skutterudite PrRu₄Sb₁₂, (100) face | r²SCAN | surface energy 0.9 J/m²
N1 P1 Ti3 (Cmcm) | r²SCAN | density 4.98 g/cm³ | energy above competing phases -53 meV/atom | cohesive energy 5.99 eV/atom | states at Fermi level 0.42 per eV per atom